Computed values

Formula & System & Method & Remark & Result \\
\hline
N in place of one Si atom in the top plane of the Si/Ti-terminated C54-TiSi2(131) surface & axes a < b < c, N relaxes off the site & rev-vdW-DF2 & metastable, as a structure with a displaced host atom lies lower & perpendicular height of nitrogen measured from the outermost atoms of the clean surface 0.78 Å; distance of N from the ideal lattice position 1.79 Å; shortest d(N–Ti) 1.82 Å; Bader charge on N -1.18 e; largest atomic displacement in the host lattice 0.20 Å \\
N_Mo defect 4.6 Å beneath the Si-terminated hexagonal MoSi$_{2}$(10-11) surface & N relaxes off the site & rev-vdW-DF2 & - & perpendicular height of nitrogen measured from the outermost atoms of the clean surface -3.40 Å; distance of N from the ideal lattice position 1.35 Å; shortest d(N–Si) 1.83 Å; Bader charge on N -2.03 e; largest atomic displacement in the host lattice 0.40 Å \\
atomic nitrogen incorporated interstitially just below the (110)-oriented W surface & the most weakly bound atom of an adsorbed layer of 5.3 N atoms/nm² (3 per cell), with the others left on the surface, most stable site 2.15 to 4.3 Å deep & rev-vdW-DF2 & - & perpendicular height of nitrogen measured from the outermost atoms of the clean surface -3.22 Å; shortest d(N–W) 1.96 Å; nearest-neighbor N–N distance between this atom and the rest of the layer 5.49 Å; Bader charge on N -1.54 e \\
N substituting for one Mo atom 4.0 Å beneath the stepped Mo(321) surface & N relaxes off the site & rev-vdW-DF2 & - & perpendicular height of nitrogen measured from the outermost atoms of the clean surface -2.85 Å; distance of N from the ideal lattice position 1.49 Å; shortest d(N–Mo) 2.03 Å; Bader charge on N -1.30 e; largest atomic displacement in the host lattice 0.33 Å \\
N adsorbed on Ni/Si-terminated NiSi(111) & axes b < a < c, the most weakly bound atom of an adsorbed layer of 10.4 N atoms/nm² (8 per cell), with the others left on the surface, most stable site & rev-vdW-DF2 & - & perpendicular height of nitrogen measured from the outermost atoms of the clean surface 0.76 Å; shortest d(N–Si) 1.71 Å; shortest d(N–Ni) 1.91 Å; nearest-neighbor N–N distance between this atom and the rest of the layer 2.77 Å; Bader charge on N -1.91 e \\
saddle-point configuration for an inward N hop at the Ir(111) surface & 1.7 N atoms/nm², between its most stable site up to 2.15 Å deep and that 2.15 to 4.3 Å deep & rev-vdW-DF2 & - & perpendicular height of nitrogen measured from the outermost atoms of the clean surface -1.98 Å; shortest d(N–Ir) 1.84 Å; Bader charge on N -0.77 e \\
substitutional N (Si site, 4.2 Å deep) in Si-terminated RhSi(011) (MnP prototype) & axes b < a < c, N relaxes off the site & rev-vdW-DF2 & - & perpendicular height of nitrogen measured from the outermost atoms of the clean surface -4.23 Å; distance of N from the ideal lattice position 0.88 Å; shortest d(N–Si) 1.88 Å; shortest d(N–Rh) 2.27 Å; Bader charge on N -1.50 e; largest atomic displacement in the host lattice 0.24 Å \\
the transition state for diffusion of N into the Cu(100) surface & 1.7 N atoms/nm², between its most stable site up to 2.15 Å deep and that 2.15 to 4.3 Å deep & rev-vdW-DF2 & - & perpendicular height of nitrogen measured from the outermost atoms of the clean surface -2.21 Å; shortest d(N–Cu) 1.83 Å; Bader charge on N -1.05 e \\
the transition state for diffusion of N into the Rh(111) surface & the most weakly bound atom of an adsorbed layer of 5.3 N atoms/nm² (3 per cell), with the others left on the surface, between its most stable site on the surface and that up to 2.15 Å deep & rev-vdW-DF2 & - & perpendicular height of nitrogen measured from the outermost atoms of the clean surface 0.11 Å; shortest d(N–Rh) 1.78 Å; nearest-neighbor N–N distance between this atom and the rest of the layer 3.64 Å; Bader charge on N -0.73 e \\